Formula, Symmetry, Functional, Logarithmic derivative of the magnetic moment with respect to volume, Hydrostatic bulk modulus [GPa]
TiMn6Si6, P6/mmm, r2SCAN meta-GGA, 1.13, 172
Ba2MnPd3As4, P-4m2, r2SCAN meta-GGA, 0.42, 77.3
TiCo3Al2, Cmmm, r2SCAN meta-GGA, 2.31, 172
Co5Pt, Amm2, r2SCAN meta-GGA, 0.47, 227